Calculated properties

monoclinic Ca₂La₂NiO₆(O₂) (P2₁/c) / DFT-r2SCAN / theoretical density 5.42 g/cm^3 / E_hull (compound itself excluded from the hull) 30 meV per atom / E_coh per atom 5.68 eV atom⁻¹
NaAlS2 (R-3m) / DFT-r2SCAN / theoretical density 2.65 g/cm^3 / E_hull (compound itself excluded from the hull) 41 meV per atom / E_coh per atom 4.02 eV atom⁻¹
Ti2Os3Si (P-3m1) / DFT-r2SCAN / theoretical density 13.84 g/cm^3 / E_hull (compound itself excluded from the hull) -3 meV per atom / E_coh per atom 7.14 eV atom⁻¹
monoclinic ZnGa₂Cl₄ (P2₁/c) / r2SCAN+rVV10 / theoretical density 3.06 g/cm^3 / E_coh per atom 2.89 eV atom⁻¹
tetragonal ordered Nd₂Te₀.₅Se₂.₅ (I-4) / r2SCAN+rVV10 / theoretical density 6.71 g/cm^3 / E_hull (compound itself excluded from the hull) 23 meV per atom
trigonal ordered Mg₀.₅Zn₀.₅S (P3m1) / DFT-r2SCAN / theoretical density 3.31 g/cm^3 / E_hull (compound itself excluded from the hull) 99 meV per atom / E_coh per atom 3.49 eV atom⁻¹
trigonal HfTa₂Co₂CuInSn₂ (P3m1) / DFT-r2SCAN / theoretical density 11.04 g/cm^3 / E_coh per atom 5.16 eV atom⁻¹
hexagonal Pr₇Ni₃ (P6₃mc) / DFT-r2SCAN / theoretical density 6.96 g/cm^3 / E_hull (compound itself excluded from the hull) 6 meV per atom / D(EF) 1.00 per eV per atom
orthorhombic ScCu (Cmcm) / DFT-r2SCAN / theoretical density 5.14 g/cm^3 / E_coh per atom 4.20 eV atom⁻¹ / D(EF) 0.812 per eV per atom
cubic ZnO₂ (Pa-3) / DFT-PBEsol / theoretical density 5.61 g/cm^3 / E_hull (compound itself excluded from the hull) 221 meV per atom [measured: density 5.5 g/cm³]
trigonal Mg₂Zr₇C₃N₆ (P-31m) / DFT-PBEsol / theoretical density 6.26 g/cm^3 / E_hull (compound itself excluded from the hull) 22 meV per atom / D(EF) 0.15 per eV per atom
cubic Rb₃BiO₃ (P2₁3) / r2SCAN+rVV10 / theoretical density 5.21 g/cm^3 / E_hull (compound itself excluded from the hull) -96 meV per atom / E_coh per atom 3.44 eV atom⁻¹
BaNi5Ga3 (Pmma) / DFT-r2SCAN / theoretical density 7.38 g/cm^3 / E_hull (compound itself excluded from the hull) 45 meV per atom / E_coh per atom 4.07 eV atom⁻¹ / D(EF) 0.60 per eV per atom
orthorhombic Co₅Ni₇ZnSi₁₂ (Pmm2) / DFT-r2SCAN / theoretical density 6.12 g/cm^3 / E_hull (compound itself excluded from the hull) 141 meV per atom / E_coh per atom 4.87 eV atom⁻¹ / D(EF) 0.31 per eV per atom
orthorhombic SrRuO₃ / DFT-r2SCAN / theoretical density 6.48 g/cm^3 / E_hull (compound itself excluded from the hull) -19 meV per atom / E_coh per atom 5.37 eV atom⁻¹ / D(EF) 0.24 per eV per atom [measured: density 6.484 g/cm³ (orthorhombic)]
monoclinic IrP₃O₉ (Cc) / DFT-r2SCAN / theoretical density 4.53 g/cm^3 / E_hull (compound itself excluded from the hull) 7 meV per atom / E_coh per atom 5.23 eV atom⁻¹